{"compound": "Pt1 Ru1", "space_group": "Pmma, orthorhombic", "method": "BLYP", "density of states within about 0.2 eV of the Fermi level [states/eV per atom]": 1.612, "mean Fermi velocity [10⁵ m/s]": 2.926}
{"compound": "Al1 Cr2 Mn3", "space_group": "P4/mmm, tetragonal", "system": "(100) in-plane biaxial strain of +1.5%", "method": "DFT-r2SCAN", "density of states within about 0.2 eV of the Fermi level [states/eV per atom]": 0.507, "energy relative to the unstrained cell [meV/atom]": 7.815, "mean in-plane stress, positive in tension [GPa]": 7.369}
{"compound": "Hf1 Si1 Ti1", "space_group": "P4/nmm, tetragonal", "method": "DFT-r2SCAN", "density of states within about 0.2 eV of the Fermi level [states/eV per atom]": 0.776}
{"compound": "TaWV2C4", "space_group": "C2/m", "system": "on the lattice of ZrWV2C4", "method": "DFT-HSE06", "density of states within about 0.2 eV of the Fermi level [states/eV per atom]": 0.313}
{"compound": "Bi1 Ti2", "space_group": "I4/mmm, tetragonal", "system": "at 8 GPa", "method": "DFT-r2SCAN", "density of states within about 0.2 eV of the Fermi level [states/eV per atom]": 1.034}
{"compound": "Y2Ni4AlGe3", "space_group": "P-4m2", "system": "-3% uniaxial strain along [100]", "method": "HISS", "density of states within about 0.2 eV of the Fermi level [states/eV per atom]": 0.424}
{"compound": "Bi1 In2 Ni3", "space_group": "P6/mmm, hexagonal", "system": "(0001) in-plane biaxial strain of +1.5%", "method": "OFR2", "density of states within about 0.2 eV of the Fermi level [states/eV per atom]": 0.727, "energy relative to the unstrained cell [meV/atom]": 5.381, "mean in-plane stress, positive in tension [GPa]": 3.130}
{"compound": "As1 Ba2 Bi1 Cu1", "space_group": "Cmc2_1, orthorhombic", "method": "DFT-PBEsol", "density of states within about 0.2 eV of the Fermi level [states/eV per atom]": 0.567}
{"compound": "Hf1 Rh5 Y4", "space_group": "P4/mmm, tetragonal", "system": "under uniaxial strain of +1.5% in the [001] direction", "method": "DFT-r2SCAN", "density of states within about 0.2 eV of the Fermi level [states/eV per atom]": 0.454, "uniaxial stress, positive in tension [GPa]": 2.603}
{"compound": "Cu2 Ga1 Mn1", "space_group": "F-43m, cubic", "method": "DFT (LDA)", "density of states within about 0.2 eV of the Fermi level [states/eV per atom]": 0.501, "mean Fermi velocity [10⁵ m/s]": 5.032, "spin polarisation near the Fermi level [%]": -23.48, "largest spin moment on one atom [μB]": 2.822, "energy relative to the Fm-3m structure [meV/atom]": -4.32}
{"compound": "Co1 Ga2", "space_group": "P4/mmm, tetragonal", "method": "SCAN", "density of states within about 0.2 eV of the Fermi level [states/eV per atom]": 0.504, "mean Fermi velocity [10⁵ m/s]": 5.503}
{"compound": "NbW2Mo4", "space_group": "C2/m", "system": "at 8 GPa", "method": "SOGGA", "density of states within about 0.2 eV of the Fermi level [states/eV per atom]": 0.477}
{"compound": "Cu1 Mg3 Si2 Y3", "space_group": "P-62m, hexagonal", "method": "DFT-r2SCAN", "density of states within about 0.2 eV of the Fermi level [states/eV per atom]": 0.259, "shear modulus (Hill average) [GPa]": 54.84, "Young's modulus (Hill average) [GPa]": 132.1, "elastic constant C11 [GPa]": 137.0, "elastic constant C12 [GPa]": 29.38, "elastic constant C13 [GPa]": 54.74}
{"compound": "CoNi3GeSi3", "space_group": "R3", "system": "+3% biaxial strain in the (0001) plane", "method": "r2SCAN+rVV10", "density of states within about 0.2 eV of the Fermi level [states/eV per atom]": 0.313, "energy relative to the unstrained cell [meV/atom]": 18.24, "mean in-plane stress, positive in tension [GPa]": 8.093}
{"compound": "delta′-Ti2N", "space_group": "I41/amd", "method": "DFT-PBEsol", "density of states within about 0.2 eV of the Fermi level [states/eV per atom]": 0.416}
{"compound": "W2B", "space_group": "I4/mcm", "system": "-1.5% uniaxial strain along [001]", "method": "MS-PBEl", "density of states within about 0.2 eV of the Fermi level [states/eV per atom]": 0.578}